Calculated properties

Mn2Pd3CuIn2 (space group R3m) | r²SCAN | volume 15.9 Å³/atom
Ru3Rh (space group Pmmn) | r²SCAN | volume 13.5 Å³/atom